Crystal  Space group  Case  Functional  Result
Fe4Ni  -  film, in (001) orientation,, about 7 Å thick, with Ru for the outermost Fe  PBE  WF 4.5 eV
TiNbB2  Pmn21  (100) surface, 4.6 Å film  PET-MAD-S 1.6 (machine-learned potential)  surface energy γ 3.4 J m⁻²